formula & symmetry & system & method & result \\
\hline
monoclinic Ba$_{3}$In$_{2}$As$_{3}$P & #5 & - & PBEsol & lowest optical phonon frequency at Γ (imaginary shown as negative) 38.33 1/cm \\
SrCaNCl & P63mc & - & PBEsol & lowest optical phonon frequency at Γ (imaginary shown as negative) 49.60 1/cm; mean high-frequency relative permittivity 4.780; long-wavelength index of refraction (isotropic average) 2.186; optical birefringence (extraordinary minus ordinary) -0.102 \\
V5Cu & Cmmm & - & HSE06 & lowest optical phonon frequency at Γ (imaginary shown as negative) 134.9 1/cm \\
tetragonal TiPd$_{7}$ & #139 & +1.2% biaxial strain in the (100) plane & EAM (force field) & lowest optical phonon frequency at Γ (imaginary shown as negative) 78.23 1/cm \\
monoclinic Cu$_{5}$Ge & #12 & - & PBEsol & lowest optical phonon frequency at Γ (imaginary shown as negative) 119.0 1/cm \\
BaSrSe2O6 & #148 & ε_[1-100] = +0.5%, uniaxial & PBEsol & lowest optical phonon frequency at Γ (imaginary shown as negative) 74.33 1/cm; mean high-frequency relative permittivity 3.303; long-wavelength index of refraction (isotropic average) 1.817 \\
Mn2N & P63/mmc & at 4 GPa & HISS & lowest optical phonon frequency at Γ (imaginary shown as negative) 147.4 1/cm \\
hexagonal ZnTe & #186 & +2% biaxial strain in the (11-20) plane & bond-order (force field) & lowest optical phonon frequency at Γ (imaginary shown as negative) 53.72 1/cm \\
monoclinic Ba$_{2}$SnO$_{4}$ & #11 & at 4 GPa & r2SCAN & lowest optical phonon frequency at Γ (imaginary shown as negative) -54.20 1/cm; mean high-frequency relative permittivity 3.533; long-wavelength index of refraction (isotropic average) 1.880 \\
CaMg2Se3 & P-3m1 & - & PBEsol & lowest optical phonon frequency at Γ (imaginary shown as negative) 85.16 1/cm; mean high-frequency relative permittivity 6.440; long-wavelength index of refraction (isotropic average) 2.538; optical birefringence (extraordinary minus ordinary) 0.009 \\
triclinic Cd$_{4}$Hg$_{2}$S$_{4}$TeSe & #1 & +1.5% biaxial strain in the (001) plane & Stillinger-Weber (force field) & lowest optical phonon frequency at Γ (imaginary shown as negative) 63.10 1/cm \\
Cu2CdSnS2Se2 & C2 & - & SOGGA & lowest optical phonon frequency at Γ (imaginary shown as negative) 48.19 1/cm \\
Hf2Se3Te & P3m1 & -1.5% uniaxial strain along [1-100] & r²SCAN+D3(BJ) & lowest optical phonon frequency at Γ (imaginary shown as negative) 19.87 1/cm \\
trigonal Ge$_{3}$Sn$_{3}$S$_{2}$Se$_{4}$ & #164 & - & r2SCAN & lowest optical phonon frequency at Γ (imaginary shown as negative) -140.3 1/cm \\
tetragonal NaHgSbS$_{4}$ & #82 & - & MACE-MPA-0 (machine-learned potential) & lowest optical phonon frequency at Γ (imaginary shown as negative) 31.61 1/cm \\
tetragonal Sc$_{2}$HfCu & #123 & +1% uniaxial strain along [001] & MACE-MPA-0 (machine-learned potential) & lowest optical phonon frequency at Γ (imaginary shown as negative) 94.80 1/cm \\
rhombohedral MgCd$_{4}$S$_{5}$ & #160 & - & r2SCAN & lowest optical phonon frequency at Γ (imaginary shown as negative) 29.97 1/cm \\
rhombohedral Cd$_{2}$HgZn$_{2}$S$_{5}$ & #160 & - & Stillinger-Weber (force field) & lowest optical phonon frequency at Γ (imaginary shown as negative) 41.94 1/cm \\
tetragonal AuCuIn$_{2}$Te$_{4}$ & #82 & - & BEEF-vdW & lowest optical phonon frequency at Γ (imaginary shown as negative) 23.55 1/cm \\
hexagonal ScNi$_{2}$Al & #194 & - & PBEsol & lowest optical phonon frequency at Γ (imaginary shown as negative) 110.3 1/cm; phonon resistivity ρ$_{ph}$ perpendicular to c at room temperature 19.94 uOhm cm; ρ$_{ph}$(300 K) along c 30.33 uOhm cm; electron-phonon coupling constant λ 0.437; electron MFP at room temperature 4.726 nm \\
rhombohedral NiMoF$_{6}$ & #148 & - & HSE06 & lowest optical phonon frequency at Γ (imaginary shown as negative) 98.27 1/cm \\
Ca2RhPdGa & Imm2 & - & PBEsol & lowest optical phonon frequency at Γ (imaginary shown as negative) 106.2 1/cm \\
tetragonal Cu$_{2}$CdGeTe$_{4}$ & #121 & at 0.5 GPa & r2SCAN & lowest optical phonon frequency at Γ (imaginary shown as negative) 43.03 1/cm \\
Bi2Te3-type In$_{2}$Te$_{3}$ & - & +4.5% uniaxial strain along [11-20], other dimensions held & rVV10 & lowest optical phonon frequency at Γ (imaginary shown as negative) -38.66 1/cm \\
trigonal HgBe$_{2}$SSe$_{2}$ & #156 & - & PBEsol & lowest optical phonon frequency at Γ (imaginary shown as negative) 31.12 1/cm \\
rhombohedral Y$_{6}$WO$_{12}$ & #148 & -2.4% uniaxial strain along [0001] & PBEsol & lowest optical phonon frequency at Γ (imaginary shown as negative) 109.5 1/cm \\
tetragonal MgIn$_{2}$Se$_{4}$ & #121 & +1.6% biaxial strain in the (110) plane & WC & lowest optical phonon frequency at Γ (imaginary shown as negative) 61.67 1/cm \\
Hg2Zn3SSe4 & R3m & +2.4% biaxial strain in the (11-20) plane & PBEsol & lowest optical phonon frequency at Γ (imaginary shown as negative) 21.33 1/cm \\
trigonal SnGeSi$_{4}$ & #156 & - & PET-OMat-S (machine-learned potential) & lowest optical phonon frequency at Γ (imaginary shown as negative) 58.40 1/cm; Tr(κ$_{L}$)/3 at room temperature 37.75 W/mK; κ$_{ph}$(300 K) perpendicular to the c axis 43.98 W/mK; c-axis lattice thermal conductivity at room temperature 25.30 W/mK; directionally averaged lattice thermal conductivity at room temperature without isotope scattering 43.45 W/mK \\
orthorhombic Fr$_{2}$CdTe$_{2}$ & #72 & - & PBEsol & lowest optical phonon frequency at Γ (imaginary shown as negative) 30.66 1/cm; mean high-frequency relative permittivity 5.151; long-wavelength index of refraction (isotropic average) 2.270 \\
tetragonal Rb$_{2}$AlH$_{5}$ & #123 & on the lattice of Cs2AlH5 & HSE12 & lowest optical phonon frequency at Γ (imaginary shown as negative) -48.38 1/cm \\
rhombohedral LaPtAl$_{4}$Ge$_{2}$ & #166 & - & r2SCAN & lowest optical phonon frequency at Γ (imaginary shown as negative) 64.73 1/cm \\